CrHfCN [Pmma] (superlattice, 2/2 stacking) was studied in r2SCAN+rVV10, where its near-Fermi-level density of states (DOS, window half-width ≈ 0.4 eV) equals 0.273 states/eV per atom, its electron spin polarization in an energy window around EF equals 48.06 %, its largest local magnetic moment (spin contribution) equals 2.541 μ_B and its orbital magnetic moment of the most magnetic element equals -0.010 μ_B.

Within HISS, anti-NiAs-type niobium mononitride is found to have a near-Fermi-level density of states (DOS, window half-width ≈ 0.4 eV) of 0.127 states/eV per atom.

Within HSE06, Ni3Pd3Cd2 [P-6m2] (1 + 1 superlattice) is found to have a near-Fermi-level density of states (DOS, window half-width ≈ 0.4 eV) of 0.235 states/eV per atom, an electron spin polarization in an energy window around EF of -6.15 % and a largest local magnetic moment (spin contribution) of 0.994 μ_B.

AgBi [Pmma] was studied in WC, where its near-Fermi-level density of states (DOS, window half-width ≈ 0.4 eV) equals 0.420 states/eV per atom.

Within PBEsol, CaIrPtSiGe [Pmm2] (superlattice, 1/1 stacking) is found to have a near-Fermi-level density of states (DOS, window half-width ≈ 0.4 eV) of 0.366 states/eV per atom and a highest zone-center phonon frequency of the computed cell of 402.2 cm-1.

Within mBEEF, NdPt2Ge2 [I4/mmm] is found to have a near-Fermi-level density of states (DOS, window half-width ≈ 0.4 eV) of 1.162 states/eV per atom, an electron spin polarization in an energy window around EF of 52.88 % and a largest local magnetic moment (spin contribution) of 3.010 μ_B.

SrCaRh2O2 [Pmmm] (superlattice, 2/2 stacking) was studied in PBEsol, where its near-Fermi-level density of states (DOS, window half-width ≈ 0.4 eV) equals 0.670 states/eV per atom.

Within r2SCAN, MnFeCo2Si2 [P21/c] (superlattice, 2/2 stacking) is found to have a near-Fermi-level density of states (DOS, window half-width ≈ 0.4 eV) of 0.458 states/eV per atom, an electron spin polarization in an energy window around EF of -41.72 % and a largest local magnetic moment (spin contribution) of 3.361 μ_B.

Y2Ir3Ga [R-3m] was studied in HSE06, where its near-Fermi-level density of states (DOS, window half-width ≈ 0.4 eV) equals 0.453 states/eV per atom.

HfNbSeSTe2 [P3m1] (superlattice, 2/2 stacking) was studied in HSE06, where its near-Fermi-level density of states (DOS, window half-width ≈ 0.4 eV) equals 0.381 states/eV per atom.

TaNbV4 [F-43m] was studied in r2SCAN, where its near-Fermi-level density of states (DOS, window half-width ≈ 0.4 eV) equals 1.361 states/eV per atom.

Within HSE06, cobalt distannide (CoSn2) [I4/mcm] is found to have a near-Fermi-level density of states (DOS, window half-width ≈ 0.4 eV) of 0.313 states/eV per atom.

CoNiCuSn [Amm2] (superlattice, 1/1 stacking) was studied in PBEsol, where its near-Fermi-level density of states (DOS, window half-width ≈ 0.4 eV) equals 0.909 states/eV per atom, its electron spin polarization in an energy window around EF equals -5.84 % and its largest local magnetic moment (spin contribution) equals 0.358 μ_B.

TiNbC [P-3m1] (superlattice, 2/2 stacking) was studied in PBEsol+D3(BJ)-ATM, where its near-Fermi-level density of states (DOS, window half-width ≈ 0.4 eV) equals 0.756 states/eV per atom.

Ni6MnBi [R-3m] (superlattice, 2/2 stacking) was studied in optPBE-vdW, where its near-Fermi-level density of states (DOS, window half-width ≈ 0.4 eV) equals 0.963 states/eV per atom, its electron spin polarization in an energy window around EF equals 4.97 % and its largest local magnetic moment (spin contribution) equals 3.259 μ_B.

Within MS-B86bl, Y4GePTe2 [Cmmm] is found to have a near-Fermi-level density of states (DOS, window half-width ≈ 0.4 eV) of 0.262 states/eV per atom.